crystal, symmetry, case, method, remark, result
yttrium scandium indium nitride YSc3In2N6, P-3m1, "neutral vacant nitrogen site (VN) (next to 3 In and 3 Sc), 36 atoms/cell", HSE, -, calculated widest gap near the Fermi level 1.279 eV; calculated gap between filled and empty levels 0.000 eV
Ca-Pd compound Ca2Pd3, P4/mbm, "(100) facet, 3.5 Å slab", r²SCAN, -, surface energy 1.00 J/m2
V3Mo3Al, P-1, "(100) surface, 10.2 Å film", HSE, -, calculated band gap 0.00 eV
Ba-Ca-Zn compound Ba4CaZn, P4/mmm, -, DFT-LDA, -, calculated band gap 0.00 eV
Mg3PdGa2Al3, P31m, -, GGA-PBEsol, -, density of states within about 0.4 eV of the Fermi level 0.348 states/eV per atom
Sc5GeTe5(100) surface, C2/m, 6.0 Å slab, r²SCAN, -, work function 4.10 eV
rhodium silver silicide Rh2AgSi, P4/mmm, "(110) facet, 4.0 Å slab", r²SCAN, -, surface energy 1.69 J/m2
ordered Cd0.25Hg0.75S, Pmn2_1, "bismuth-for-cadmium substitution (BiCd), 1 out of 4", GGA-PBEsol, -, substitution energy 1.61 eV
BaRhO6I, P312, -, DD-RSH-CAM, -, calculated widest gap near the Fermi level 4.830 eV; calculated gap between filled and empty levels 4.830 eV
Mo-Ru-Al compound Mo2RuAl5, P4/mmm, -, optB88-vdW, -, density of states within about 0.4 eV of the Fermi level 0.723 states/eV per atom
monoclinic digallium trisulfide, Cc, "lithium-for-gallium substitution (LiGa) (site 1 of 2), 1 out of 24", r2SCAN+rVV10, doubtful: it includes the strain energy of another functional's geometry, substitution energy 1.33 eV
Ba4GeBr4, C2/m, -, r²SCAN, -, formation energy -2.00 eV/atom